DFT results

When HCN(ads) → CH(ads) + N(ads) on the W(110) surface is calculated with r2SCAN+rVV10//rev-vdW-DF2 (remark: the same calculation in rev-vdW-DF2 missed its lab check), the activation barrier relative to the adsorbed reactant is 1.04 eV and the apparent activation barrier, referenced to the gas-phase reactant is -3.02 eV.

We ran r2SCAN on r2SCAN+rVV10 geometries on a free-standing (110) film of 16 cation layers cut from rock salt (Fm-3m) ZnO (bare) (remark: not checked against measurements) and found that its γ_surf (mean of both faces) is 1.8 J m-2, its excess energy over wurtzite bulk (P63mc) is 379.1 meV per cation, its energy of the crystal that it was cut from relative to the bulk wurtzite (P63mc) phase is 203.3 meV per cation and its absolute vacuum-level difference between the two surfaces is 0.00 eV.

When gaseous InMe2(iPr-amd) (iPr-amd: N,N'-diisopropylacetamidinato) is calculated with PBE0-D3(BJ), the dipole moment is 2.26 D, the E_HOMO is -5.80 eV, the theoretical HOMO-LUMO energy gap is 5.46 eV, the zero point energy is 826.0 kJ/mol, the standard absolute molar entropy, 298 K is 606 J/(mol K) and the harmonic wavenumber of the most intense infrared absorption is 1585 1/cm.

When the aqueous conversion of [Y(OH)2(H2O)5]⁺ (capped octahedral, singlet) to [Y(OH)2(H2O)4]⁺ (octahedral, singlet) (balanced by liquid water) is calculated with r2SCAN-D4/SMD//B3LYP-D4 with no outer waters (remark: not checked against measurements), the ΔG° at 25 °C is 5.7 kJ/mol.

We ran LAK on r2SCAN geometries on an O atom (bonded to 2 In, 1 Ga and 1 Zn; 2.53 Å from the defect) at interstitial H (charge -1; as H on metal; nearest metals Ga at 1.6 Å, Zn at 2.0 Å, Ga at 2.8 Å, In at 3.0 Å and Ga at 3.3 Å) in InGaZnO₄ in the amorphous state (remark: such values missed their lab check; a learned potential made the glass; usually not the lowest form at this charge; includes a lasting rearrangement of the glass; the sign means little, as η is near 1) and found that its nuclear quadrupole coupling constant C_Q of ¹⁷O is 2.33 MHz.

We ran r2SCAN+rVV10 on the etch step COF2(g) → COF (on 1 Ga and 1 N) + F (on 1 Ga) (COF2 breaking its C-F bond) on clean GaN(101̄0) (0.99 nm² cell) (remark: the saddle covers only a later part of the step) and found that its change in outward dipole moment per cell from the initial surface to the transition state is -0.37 e Å.

When aqueous-phase H₂O₂ oxidation of the Ge-H bond in the GeH(GeH₃)(OH)-H cluster model of Ge (3 further explicit waters, etchant at 1 mol/L, one-step oxidation) is calculated with ωB97M-V/SMD//B3LYP-D4 (remark: this method missed its lab check; probably too high, as this functional overestimates saddles with a long O-O bond), the electronic energy of the transition state relative to the separated reactants (Ge-O forms, H-O forms, Ge-H breaks, O-O breaks and 4 H transfers) is 112.5 kJ/mol.

When an oxygen–aluminum divacancy in alpha-aluminium oxide (in its lowest form at each charge) is calculated with HSE06 (remark: the supercell may bias an open shell's anisotropy; not checked against measurements), the CTL (+1/0) referenced to the valence band edge, cell volume changed hydrostatically by -1.5% is 1.214 eV, the CTL (+1/0) referenced to the valence band edge, cell volume changed hydrostatically by +1.5% is 1.246 eV, the defect level E(+1/0) − Ev, (001) biaxial strain of -2% is 1.110 eV, the defect level E(+1/0) − Ev, (001) biaxial strain of +2% is 1.121 eV, the Fermi level above EV at which the stable charge state changes between +1 and 0, for the lowest-energy defect orientation at -1% strain under uniaxial stress along [100] is 1.194 eV and the Fermi level above EV at which the stable charge state changes between +1 and 0, for the lowest-energy defect orientation at +1% strain under uniaxial stress along [100] is 1.195 eV.

When the gas-phase reaction Ru(MeCp)(dmpd) + H2 → Ru(dmpd)H + MeCpH (dmpd: 2,4-dimethylpentadienyl) is calculated with CCSD(T)//PBE0-D3(BJ) (remark: not checked against measurements; the saddle lies below the separated products; oxidative addition wasn't searched), the single-step enthalpy of the transition state relative to separated reactants at 298 K is 190.8 kJ/mol.

When one W atom on substrate-free monolayer 1H-MoS₂ with an isolated O_S point defect in the top S sublayer is calculated with RPBE on r2SCAN+rVV10 geometries (remark: not checked against measurements; the atom pulls one of the sheet's from its place; assumes that the spin changes freely; a lower state that displaces an atom of the sheet isn't counted), the activation energy for penetration of the sheet from its lowest-energy site is 3.64 eV.

We ran r2SCAN+rVV10 on the reaction O-AlMe(OiPr)* + NH2 → O-Al(OiPr)(CH2)* + NH3 (hydrogen abstraction by a radical; following O-H* + AlMe2(OiPr) → O-AlMe(OiPr)* + CH4; the grafted Al is bonded to one O and one OH of the surface) on α-cristobalite SiO2(101) with 4.9 single silanols per nm² (1.63 nm² cell) and found that its saddle-point distance R(N···H) of the bond formed in the reaction is 1.36 angstrom, its TS bond length of the scissile C-H bond is 1.26 angstrom and its imaginary wavenumber of the transition state (lower limit) is 1192 1/cm.

When lithium metatantalate in R3c, #161 (LiNbO3-type structure, in compression along [0001], other stresses relaxed) is calculated with r²SCAN (remark: past the first instability in r2SCAN), the true compressive stress at 14% compression is 33.3 GPa, the true compressive stress at 16% compression is 38.2 GPa, the true compressive stress at 18% compression is 42.9 GPa, the true compressive stress at 20% compression is 47.5 GPa, the true compressive stress at 22% compression is 51.7 GPa and the true compressive stress at 24% compression is 55.3 GPa.

When hexafluoroacetylacetone (enol) adsorbed on bare rutile TiO2(110) (coverage 0.87 per nm², intact) is calculated with r2SCAN+rVV10 (remark: at best metastable, as a reacted form is lower in r2SCAN+rVV10), the min. d(F–Ti), adsorbate F to surface Ti is 2.35 angstrom, the min. d(O–Ti), adsorbate O to surface Ti is 1.85 angstrom, the min. d(C–O), adsorbate C to surface O is 1.43 angstrom, the minimum H···O distance of the O–H···O hydrogen bonds donated by the adsorbate is 1.75 angstrom, the largest-magnitude change in C-C bond length on adsorption (signed) is 0.140 angstrom and the largest change in C–O bond distance upon adsorption is 0.090 angstrom.

When P21/c ZrO₂ with 6.25% of the cations replaced by Li, charge-balanced by O vacancies at 4.69% site concentration (stress-free, one quasi-random Zr30Li2O61 cell) is calculated with LDA (remark: not checked against measurements), the theoretical band-gap energy (counting any defect levels) is 3.6 eV.

When a 3-atom Ag cluster on Ru(0001), with a full layer of H in fcc hollows (unreacted with the surface) is calculated with r2SCAN+rVV10 (remark: this method missed its lab check), the energy of the heaped or upright form less the flat-lying form is 0.29 eV.

We ran B2GP-PLYP-D3(BJ)//ωB97X-D3(BJ) on the gas-phase ion-pair formation e⁻ + W(C2Me2)(CO)4 → W(CO)4⁻ + MeC≡CMe⁺ + e⁻ (C2Me2: 2-butyne) (remark: not checked against measurements) and found that its Eth (thermochemical, 0 K) is 9.89 eV.

When the wet-etch step in which HF(aq) cleaves the Ga-O bond of Ga(OH)₂(H₂O)-OSn(OH)₃ (a cluster standing in for IGZO, ITO or another oxide of In, Ga, Zn or Sn) (3 further explicit waters, etchant at 1 mol/L, a path on which the metal first binds the new group) is calculated with LC-ωPBE-D3(BJ)/SMD//B3LYP-D4 (remark: this method missed its lab check; the change with temperature is unreliable; the metal has fewer neighbors than in many solids, so may react far more easily than its film; the metal may hold too few waters; ωB97M-V's barriers on metals are below measured ones; forms with a further bridge, which can be much lower, were left out), the decadic logarithm of the Eyring–Polanyi rate per bond in s⁻¹ at 80 °C with etchant at 1 mol dm⁻³ is 5.3.

We ran LAK on r2SCAN geometries on an In atom (bonded to 6 O; 2.89 Å from the defect) at interstitial H (charge -1; as a hydroxyl; nearest metals In at 2.4 Å, In at 2.5 Å, In at 2.6 Å, In at 2.9 Å and In at 3.1 Å) in amorphous multicomponent oxide with In, Ga and Zn cations in a mole ratio of 10:1:1 (remark: such values missed their lab check, which had only other elements; a learned potential made the glass; it may ionize in a larger cell; metals trap two of the electrons, and in HSE06 such forms are almost never as stable as charge +1) and found that its quadrupole coupling constant C_Q of ¹¹⁵In is 191 MHz.

When a substitutional F impurity in germanium-I is calculated with r2SCAN with HSE06 band edges (remark: a charge may not be stable; a further charge may be stable; this method missed its lab check), the lowest stable net charge is -3 e.

We ran HISS on an O vacancy near the o-Hf₀.₅Zr₀.₅O₂(100)/a-SiO₂ interface (0.6 Å into the amorphous SiO2 from interface 1, total charge 0, reaction: among the atoms of the O vacancy + H2, a step that breaks Zr-H, Hf-H and Si-H and forms Zr-H, Hf-H and Si-H) (remark: one path at one site in one model; not checked against measurements) and found that its energy of the final state relative to the initial state is 0.00 eV.

When the band of the bend of OH bonded to two Hf (mixed with the skeletal bend at OH bonded to two Hf; symmetric Hf-O stretch of OH bonded to two Hf; the 5th highest in wavenumber of 5 such; 2 modes per cell) at the reacting site before the step O-H* + O-HfCl3* → (O)2HfCl2* + HCl (earlier: HfCl4 binds at O-H and loses Cl as HCl) on hydroxylated monoclinic HfO₂(1̄11) with terminal and bridging OH densities of 2.3 and 2.3 nm⁻² respectively (1.3 nm² cell) is calculated with rev-vdW-DF2 (remark: not checked against measurements; less sure, as it couples to atoms that were held), the per-cell infrared absorption intensity for light polarized normal to the surface is 20 km/mol.

When rhodium monoboride in P6₃/mmc, #194 is calculated with r2SCAN + Boltzmann transport with electron-phonon scattering (remark: this method missed its lab check on Hall coefficients for a constant mean free path), the ordinary low-field Hall coefficient RH for B ∥ a at 295 K (negative for electrons) is 4.40 ×10⁻¹⁰ m³/C, the low-field ordinary Hall coefficient RH at 295 K for B ∥ c is -0.076 ×10⁻¹⁰ m³/C, the ordinary ⟨RH⟩ (295 K, B → 0, orientation average) is 2.91 ×10⁻¹⁰ m³/C and the phonon-limited μH at 295 K (from directional averages) is 40 cm²/Vs.

We ran LDA on a perovskite SrTiO₃ supercell of 4 formula units with 2 Sr replaced by Nd and another 1 Sr removed (lowest arrangement found, stress-free, space group Cm, pseudocubic axes a ≤ b ≤ c, single domain at 0 K and fixed strain) (remark: the same calculation in r2SCAN+rVV10 missed its lab check; the cell is polar, so this may be a frozen ferroelectric's response; omits the quantum motion that keeps real SrTiO3 non-polar) and found that its effective k value along a over ±1 MV/cm is 130, its a-axis polarisation induced by a field of 1 MV/cm is 11.40 μC cm⁻² and its energy storage density at 1 MV/cm along the a axis is 5.20 J/cm³.

When the recoil ejection of NH from the surface of β-Si3N4(0001) with 6.0 F and 6.0 NH per nm² (kick 50° from the outward normal at a random open azimuth to the group NH as a whole, which has 2 N-Si bonds to the surface and whose N lies 1.32 Å below the highest atom, 1.50 nm² cell at 0 K, one trajectory after a recoil of 11.63 eV) is calculated with r2SCAN molecular dynamics, the max. NH restoring force is 7.47 eV/Å, the upward displacement of the NH at maximum restoring force is 0.62 angstrom, the angle of departure from the surface normal as the recoiling NH comes clear is 23 degrees, the lateral KE of the ejected NH as it comes clear is 0.22 eV, the internal (rotational + vibrational) kinetic energy of the ejected NH as it comes clear is 0.06 eV and the slab kinetic energy as NH clears the surface is 1.81 eV.

When the gas-phase reaction AlMe2(OtBu) → AlMe2(OH) + Me2C=CH2 is calculated with CCSD(T)//PBE0-D3(BJ) (remark: not checked against measurements), the one-step activation enthalpy at 298 K is 260.6 kJ/mol.

We ran r2SCAN on r2SCAN+rVV10 geometries on a free-standing (001) slab of polar orthorhombic (Pca21) Hf₀.₅Zr₀.₅O₂ with 4 cation layers (polar axis c, Hf and Zr in alternate planes, with 2 H2O taken up on each face per 26 Å² cell, faces named by its polarization as cut) (remark: not checked against measurements; the film left that phase as it relaxed, and what it became depends on the search; sensitive to the arrangement of H) and found that its electron potential energy in vacuum outside the positive polar surface minus that outside the negative one is 0.01 eV.

When the reaction MoOCl4* → MoOCl3* + Cl* on Mo(110) precovered with 10.7 O per nm² (1.12 nm² cell) is calculated with r2SCAN+rVV10//rev-vdW-DF2 (remark: the same calculation in rev-vdW-DF2 missed its lab check on clean surfaces' barriers; the layer has a lower arrangement that the search missed; the barrier may be far too high, as the path may not begin at the reactant's lowest pose; the layer rearranges into a higher form than its reference, and a lower one may exist; a lower path, on which other bonds change too, may exist; the clean surface's value is doubtful), the ΔEa,app (covered − clean), with gas-phase reference states is 3.85 eV.

When a regular As-As bond near the Al₂O₃/As-terminated In₀.₅Ga₀.₅As(001) interface (1.2 Å into the In0.5Ga0.5As from interface 1, the upper As-terminated (001) face of In0.5Ga0.5As against Al2O3, total charge 0, reaction: among the atoms of As-As + H2O, a step that breaks As-Al and O-H and forms As-H) is calculated with HSE06 (remark: one path at one site in one model; not checked against measurements), the energy of the final state relative to the initial state is -0.44 eV.

When the gas-phase dissociative ionization e⁻ + C5F12 → n-C3F7⁺ + C2F5 + 2 e⁻ (parent molecule: perfluoropentane) is calculated with PBE0-D3(BJ)//ωB97X-D3(BJ), the Eth (thermochemical, 0 K) is 12.53 eV.

We ran RPBE//r2SCAN+rVV10 on the etch reaction MnCl2(s) + CO(g) → MnCl2(CO)(g) of periodic bulk crystal of MnCl₂ in R-3m (remark: only r2SCAN+rVV10 has a lab check's verdict) and found that its overall reaction energy per atom removed is 0.65 eV.

When lattice diffusion of Ag in fcc Cu is calculated with PBEsol (remark: the same calculation in r2SCAN missed its lab check), the migration energy of the Ag–vacancy pair on Cu sites is 0.81 eV.

We ran CCSD(T)//ωB97X-D3(BJ) on the gas-phase ion-pair formation e⁻ + AlFI2 → AlFI⁺ + I⁻ + e⁻ (remark: not checked against measurements) and found that its Eth (thermochemical, 0 K) is 8.18 eV.